Computed values

When vacancy-ordered double perovskite K2PdCl6 (Fm-3m) is calculated with r²SCAN+rVV10, the computed band gap is 1.23 eV.
When TaLuCa₂O₆ (P2₁/c, monoclinic) is calculated with r²SCANh, the computed band gap is 5.41 eV.